DFT results

HfS2Se2Zr in P-3m1, no. 164, +2% strain applied along the [1-100] axis
functional: MACE-MPA-0+D3(BJ) (machine-learned potential)
remark: without LO-TO splitting
top optical phonon: 308 cm-1